DD-RSH-CAM predicts that a Se-for-F substitution (Se_F) in rutile MgF2 (remark: the host's gap may be too wide; this method missed its lab check) has a transition level above valence band (0/-1) of 9.27 eV and a transition level below conduction band (0/-1) of 4.94 eV.